Hf4GaC2 in Cmcm, (001)-oriented surface | DFT-r2SCAN | surface energy 2.2 J/m²
defect chalcopyrite zinc gallium telluride in I-4, (110)-oriented surface | r2SCAN+rVV10 (remark: may be polar) | surface energy 0.6 J/m²
BaSnS3 in P21/c, (11-1) surface | r2SCAN+rVV10 | surface energy 0.5 J/m²
BaSiS3 in P21/c, (10-1) surface | r2SCAN+rVV10 (remark: perhaps lowered by a distortion) | surface energy 0.5 J/m²
Ti3GeO8 in P2/m, (100)-oriented surface | DFT-r2SCAN | surface energy 0.9 J/m²
TbCr2Si2C in P4/mmm, (113)-oriented surface | DFT-r2SCAN | surface energy 1.8 J/m²
YBiTe3 in R3m, (01-18)-oriented surface | r2SCAN+D4 | surface energy 0.4 J/m²
AgCdAlTe3 in I-42d, (110)-oriented surface | DFT-r2SCAN | surface energy 0.3 J/m²
CaEuAgSi3 in Fmmm, (010)-oriented surface | DFT-r2SCAN | surface energy 1.1 J/m²